First-principles data

Compound & Symmetry & Case & Functional & Remark & Result \\
\hline
CaMg2CdO4 & Cmmm & -1.5% biaxial strain in the (001) plane & r²SCAN & - & d$_{max}$ from Mg to its first coordination shell 2.263 Å; (001) out-of-plane strain 1.019 % \\
MgTaCo2 & P4/mmm & +1.6% biaxial strain in the (001) plane & r²SCAN & doubtful & d$_{max}$ from Mg to its first coordination shell 3.088 Å \\
ordered MgZn$_{0.5}$Cd$_{0.5}$PtO$_{4}$ & #44 & under uniaxial strain of -1% in the [010] direction & r²SCAN & - & d$_{max}$ from Mg to its first coordination shell 2.141 Å; ⟨ε$_{⊥}$⟩ 0.366 % \\
ordered Mg$_{2}$Ta$_{0.5}$Nb$_{0.5}$N$_{3}$ & #8 & (100) biaxial strain, ε = +0.8% & r²SCAN & - & d$_{max}$ from Mg to its first coordination shell 2.154 Å; (100) out-of-plane strain -0.710 % \\
MgRuO$_{4}$ & #30 & (001) biaxial strain, ε = +1.6% & r²SCAN & - & d$_{max}$ from Mg to its first coordination shell 2.115 Å; (001) out-of-plane strain -1.621 % \\
ordered Mg$_{0.75}$Zn$_{0.25}$O & #25 & (001) biaxial strain, ε = +3% & r²SCAN & - & d$_{max}$ from Mg to its first coordination shell 2.173 Å; (001) out-of-plane strain -3.503 % \\
MgCd$_{2}$ZnSO$_{3}$ & #6 & under uniaxial strain of +0.8% in the [010] direction & HSE & - & d$_{max}$ from Mg to its first coordination shell 2.084 Å; ⟨ε$_{⊥}$⟩ -0.273 % \\
ordered Mg$_{0.5}$Cd$_{0.5}$S$_{0.25}$Te$_{0.75}$ & #8 & under 0.5 GPa & r²SCAN & - & d$_{max}$ from Mg to its first coordination shell 2.843 Å; relative change in volume ΔV/V$_{0}$ -1.133 % \\
Mg$_{4}$Cd$_{2}$TeSe$_{5}$ & #1 & under uniaxial strain of -1% in the [001] direction & GGA-PBEsol & - & d$_{max}$ from Mg to its first coordination shell 2.756 Å; ⟨ε$_{⊥}$⟩ 0.355 % \\
MgZrCo & #63 & under 9 GPa & r²SCAN & - & d$_{max}$ from Mg to its first coordination shell 2.518 Å; relative change in volume ΔV/V$_{0}$ -9.208 % \\
MgMnPt$_{2}$ & #47 & - & r²SCAN & - & d$_{max}$ from Mg to its first coordination shell 2.937 Å \\
Mg$_{3}$Te$_{2}$S & #9 & (001) biaxial strain, ε = -1.5% & r²SCAN & - & d$_{max}$ from Mg to its first coordination shell 2.790 Å; (001) out-of-plane strain 1.152 % \\
ordered MgBr$_{0.5}$I$_{1.5}$ & #6 & under uniaxial strain of +3% in the [010] direction & HSE06+D3 & - & d$_{max}$ from Mg to its first coordination shell 2.940 Å; ⟨ε$_{⊥}$⟩ -0.760 % \\
Sr5MgS6 & C2/m & -1.2% uniaxial strain along [010] & HSE & - & d$_{max}$ from Mg to its first coordination shell 2.802 Å; ⟨ε$_{⊥}$⟩ 0.305 % \\
MgP4 & P21/c & at 5 GPa & r²SCAN & - & d$_{max}$ from Mg to its first coordination shell 2.775 Å; relative change in volume ΔV/V$_{0}$ -6.561 % \\
Mg$_{3}$Hf$_{3}$NiPd$_{5}$ & #35 & - & r²SCAN & - & d$_{max}$ from Mg to its first coordination shell 3.322 Å \\